Calculated properties

We ran r2SCAN meta-GGA on Al₆HfSc (#123) and found that its density of states at the Fermi energy including spin-orbit interaction is 0.28 per eV per atom and its SOC-corrected cohesive energy is 4.40 eV per atom. We ran r2SCAN meta-GGA on PtCu5Au6 (Immm) and found that its density of states at the Fermi energy including spin-orbit interaction is 0.30 per eV per atom. We ran r2SCAN meta-GGA on Mg5Pt6Ge (Cmmm) and found that its density of states at the Fermi energy including spin-orbit interaction is 0.22 per eV per atom. We ran r2SCAN meta-GGA on Hf6In2N (P-3m1) and found that its density of states at the Fermi energy including spin-orbit interaction is 0.64 per eV per atom. When Pt₇Ca₂Si₁₂ (#147) is calculated with r2SCAN meta-GGA, the density of states at the Fermi energy including spin-orbit interaction is 0.25 per eV per atom and the SOC-corrected cohesive energy is 5.13 eV per atom. When SrCu2SbAs (P4/nmm) is calculated with r2SCAN meta-GGA, the density of states at the Fermi energy including spin-orbit interaction is 0.36 per eV per atom. We ran r2SCAN meta-GGA on Cr₆UP₄ (#59) and found that its density of states at the Fermi energy including spin-orbit interaction is 0.51 per eV per atom. When WFe3Si2 (P4/mmm) is calculated with r2SCAN meta-GGA, the density of states at the Fermi energy including spin-orbit interaction is 0.37 per eV per atom and the SOC-corrected cohesive energy is 5.22 eV per atom. When Sn₂AuPdCa (#129) is calculated with r2SCAN meta-GGA, the density of states at the Fermi energy including spin-orbit interaction is 0.40 per eV per atom. We ran r2SCAN meta-GGA on Ir₂RhV₃ (#123) and found that its density of states at the Fermi energy including spin-orbit interaction is 0.85 per eV per atom and its SOC-corrected cohesive energy is 5.83 eV per atom. We ran r2SCAN meta-GGA on SnAuBa₂ (#123) and found that its density of states at the Fermi energy including spin-orbit interaction is 0.60 per eV per atom. We ran r²SCAN+rVV10 on Bi₄In₂SrBa₂ (#12) and found that its density of states at the Fermi energy including spin-orbit interaction is 0.24 per eV per atom.